| formula | case | method | remark | Si 2p3/2 core-electron binding energy shift (ΔCEBE) relative to Si bound to 3 Cl and Si in an isolated Si2Cl6 molecule [eV] |
|---|---|---|---|---|
| β-Si3N4(0001) slab terminated by 6.0 NH2 and 6.0 NH per square nanometer of surface | Si atom (in Cl4H3N2Si2; bonded to 3 Cl and Si) of the adsorbed product of the step N-Si(SiCl3)Cl2* + N2H4 → N-Si(SiCl3)Cl(NHNH2)* + HCl (earlier: Si2Cl6 binds at N-H and loses Cl as HCl; SiCl3 = trichlorosilyl), coverage 0.67 per nm² | PBEsol ΔSCF on r2SCAN+rVV10 geometries | not checked against measurements; the product may have lower forms | -1.95 |